Calculated properties

zircon-type DyAsO4 | r²SCAN | depth of the self-trapped hole's level 1.75 eV | hole self-trapping energy 0.545 eV